* CaLa2O2 (space group I4/mmm): r²SCAN+rVV10 net magnetic moment 0.23 μB per atom
* intermetallic Sr5Ni2Zn5 (space group C2/m): r²SCAN permittivity at 633 nm (ε1) -6.6, permittivity at 633 nm (ε2) 12
* zinc indium gallium bromide ZnInGaBr4 (space group P2_1/m): r²SCAN+rVV10 field gradient Vzz (Zn) -0.59 ×10²¹ V/m², field gradient's asymmetry (Zn) 0.77, quadrupole coupling size (Zn) 1.74 MHz, highest NQR line (Zn) 0.478 MHz, field gradient Vzz (In) -2.09 ×10²¹ V/m², field gradient's asymmetry (In) 0.03
* barium platinum tin arsenide Ba2Pt6SnAs (space group C2/m): r²SCAN states at the Fermi level per eV per atom of its element (Ba 5d) 0.17, states at the Fermi level per eV per atom of its element (Pt 5d) 0.24, states at the Fermi level per eV per atom of its element (Sn 5s) 0.021, states at the Fermi level per eV per atom of its element (Sn 5p) 0.35, states at the Fermi level per eV per atom of its element (As 4s) 0.045, states at the Fermi level per eV per atom of its element (As 4p) 0.34
* yttrium magnesium silicide Y4Mg7Si6 (space group C2/m): r²SCAN interband ε2 (3 eV) 17, interband ε2 (5 eV) 7.6
* copper indium phosphide Cu4InP10 (space group R3m): r²SCAN field gradient Vzz (In) -5.37 ×10²¹ V/m², field gradient's asymmetry (In) 0.00, quadrupole coupling size (In) 100 MHz, highest NQR line (In) 16.7 MHz
* MgHf2Al3 (space group P63/mmc): r²SCAN electrons per atom (filled shells, Hf 5d) 3.2, band centre from the Fermi level (filled shells, Hf 5d) -1.59 eV, electrons per atom (filled shells, Al 3p) 2.5, band centre from the Fermi level (filled shells, Al 3p) -3.28 eV
* intermetallic Co4Ni7Pt (space group P-1): r²SCAN elastic constant (C24) 0.0 GPa, elastic constant (C25) 39.9 GPa, elastic constant (C26) 0.4 GPa, elastic constant (C34) -0.7 GPa, elastic constant (C35) 9.2 GPa, elastic constant (C36) 1.6 GPa
* intermetallic BaAgZn3 (space group Fmm2): r²SCAN volume 22.6 Å³ per atom
* intermetallic PrAuIn (space group P-62m): r²SCAN states at the Fermi level 0.48 per eV per atom
* SrNi2Zn3 (space group Cmcm): r²SCAN formation energy -0.27 eV per atom
* intermetallic La3Ni2PtSn3 (space group P-62m): r²SCAN nearest neighbours (Pt–Sn) 2.84 Å, nearest neighbours (Ni–Sn) 2.85 Å, nearest neighbours (La–Ni) 3.08 Å
* cesium barium lead antimonide Cs2BaPbSb2 (space group Pmc2_1): r²SCAN shifted to the HSE06 gap with spin–orbit coupling refractive index at 589 nm (along a) 3.66, refractive index at 589 nm (along b) 3.77, refractive index at 589 nm (along c) 3.29
* lanthanum gallium silicide LaGaSi (space group P6_3/mmc): r²SCAN resistivity times mean free path along worst axis 42.4 ×10⁻¹⁶ Ω m²
* intermetallic ScZr (space group Cmcm): r²SCAN interband ε2 (0.5 eV) 28, interband ε2 (0.75 eV) 30, interband ε2 (1 eV) 29, interband ε2 (1.25 eV) 26, interband ε2 (1.5 eV) 28, interband ε2 (2 eV) 30
* Co4Ti3Ge2Si2 (space group Immm): r²SCAN electrons per atom (filled shells, Ti 3d) 2.9, band centre from the Fermi level (filled shells, Ti 3d) -2.12 eV, electrons per atom (filled shells, Co 3d) 8.0, band centre from the Fermi level (filled shells, Co 3d) -2.13 eV, electrons per atom (filled shells, Ge 4s) 1.4, band centre from the Fermi level (filled shells, Ge 4s) -9.42 eV